First-principles data

* CuBe<sub>3</sub>AlO<sub>5</sub> [P3m1], (11-21)-oriented surface: r2SCAN meta-GGA γ<sub>surf</sub> 1.9 J/m^2
* Ba<sub>2</sub>PbMoO<sub>6</sub> [Cmc2<sub>1</sub>]: HSE06 hybrid DFT theoretical smallest valence-to-conduction band separation at the same k-point 2.95 eV
* Zn<sub>4</sub>GeS<sub>6</sub> [I-42d]: HSE06 hybrid DFT average volume per atom 21 Å3/atom
* Co<sub>3</sub>Ni [Pm-3m]: r2SCAN meta-GGA average volume per atom 11 Å3/atom
* TlAgSe<sub>2</sub> [Pna2<sub>1</sub>]: r2SCAN+rVV10 formation energy from the elements -0.2 eV per atom
* Ra<sub>2</sub>Ba<sub>2</sub>O(O<sub>2</sub>)<sub>3</sub> [P4/mmm]: HSE06 hybrid DFT theoretical smallest valence-to-conduction band separation at the same k-point 3.14 eV, theoretical E<sub>gap</sub> with SO coupling 2.79 eV, mass density 6.88 g/cm³, energy above the convex hull of competing phases 22 meV/atom
* Cd(OH)F [P6<sub>3</sub>mc], (10-10)-oriented surface: HSE06, as a correction to r2SCAN+rVV10 (remark: a learned potential puts a cut that couldn't be used 0.06 J/m² lower; the crystal distorts in a learned potential) ionization energy I from DFT-HSE06 7.66 eV, EA (HSE06, most stable surface) 3.76 eV
* Sc₄FeNiLi₄O₁₀ [C2/c, #15]: r2SCAN+U shear modulus μ 91 GPa, elastic modulus 225 GPa